Calculated properties

Within r2SCAN+rVV10, bis(ethylcyclopentadienyl)ruthenium adsorbed on a full inhibitor layer of butanethiol (bound by BuSH → C4H9S* + H*; 0.7 per nm²) on amorphous SiO2 after drying, with exposed, strained Si and a free OH coverage of 1.4 per nm² (surface cell area 1.45 nm²) (remark: one patch of a glass that a learned potential made; the slab has a lower form) is found to have a d(Ru_ads–H_surf), shortest of 2.56 angstrom, a height of the precursor Ru atom above the topmost heavy atom of the undisturbed layer of 1.6 angstrom and a net molecular charge in the adsorbed state (Bader partitioning) of 0.07 e.